Calculated properties

Q: What does HSEsol give for As substituting for S (site 2 of 3) in Sn2S3Se in P3m1 (under +1% of biaxial strain in the (0001) plane, 1 in 12)?
A: The computed gap between filled and empty levels is 0.204 eV, the net spin moment of the cell is 0.997 μB and the largest spin moment on one atom is 0.236 μB.